Task: estimate the r2SCAN result for Ta2CAs (P63/mmc).
Answer: bulk modulus 232 GPa

Task: estimate the r2SCAN result for Mg2SnN (P63/mmc).
Answer: field gradient Vzz (N) 2.36 ×10²¹ V/m², field gradient's asymmetry (N) 0.00, quadrupole coupling size (N) 1.17 MHz and highest NQR line (N) 0.874 MHz